Calculated properties

DFT (PBE) run on Co3Ni2Si10 (Immm), -3% biaxial strain in the (100) plane finished: energy relative to the unstrained cell = 25.98 meV/atom, mean in-plane stress, positive in tension = -11.03 GPa
SevenNet-0 (machine-learned potential) run on orthorhombic MgZnSiO4 (Imma), -1.2% [001] uniaxial strain finished: energy relative to the unstrained cell = 0.863 meV/atom, uniaxial stress, positive in tension = -2.364 GPa
DFT (PBE) run on InAlO3 (R3c), +2% biaxial strain in the (0001) plane finished: energy relative to the unstrained cell = 10.71 meV/atom, mean in-plane stress, positive in tension = 8.216 GPa
PET-OMat-S (machine-learned potential) run on GeBi2Te4, ultrathin sheet, biaxially strained in plane by +4% finished: energy relative to the unstrained cell = 17.36 meV/atom, mean in-plane stress, positive in tension = 2.827 N/m
PET-OMat-S (machine-learned potential) run on SnGe2Si3N8 (Pm), +2% uniaxial strain along [010] finished: energy relative to the unstrained cell = 5.338 meV/atom, uniaxial stress, positive in tension = 6.861 GPa
SevenNet-l3i5 (machine-learned potential) run on tetragonal TiVO4 (I-4m2), under biaxial strain of +2% in the (110) plane, other dimensions fixed finished: energy relative to the unstrained cell = 8.832 meV/atom, mean in-plane stress, positive in tension = 5.942 GPa
MACE-MPA-0 (machine-learned potential) run on rhombohedral ScInO3 (R-3), under biaxial strain of +1% in the (0001) plane, other dimensions fixed finished: energy relative to the unstrained cell = 2.965 meV/atom, mean in-plane stress, positive in tension = 3.443 GPa
DFT (PBEsol) run on Ga3AlN4 (P-43m), +1.6% biaxial strain in the (001) plane finished: energy relative to the unstrained cell = 4.366 meV/atom, mean in-plane stress, positive in tension = 3.937 GPa
SevenNet-0 (machine-learned potential) run on tetragonal SrCaRu2O6 (I-42m), -2% [100] uniaxial strain finished: energy relative to the unstrained cell = 1.685 meV/atom, uniaxial stress, positive in tension = -2.208 GPa
EAM (force field) run on FeCo2Ni (P4/mmm), +2.4% biaxial strain in the (001) plane finished: energy relative to the unstrained cell = 2.501 meV/atom, mean in-plane stress, positive in tension = 1.104 GPa
PET-OMat-S (machine-learned potential) run on Hf4ZnSn (C2/m), +3% biaxial strain in the (001) plane, other dimensions held finished: energy relative to the unstrained cell = 25.86 meV/atom, mean in-plane stress, positive in tension = 6.165 GPa
rev-vdW-DF2 run on orthorhombic PtSn4 (Ccce), under biaxial strain of +1.5% in the (001) plane, other dimensions fixed (remark: doubtful) finished: energy relative to the unstrained cell = 4.742 meV/atom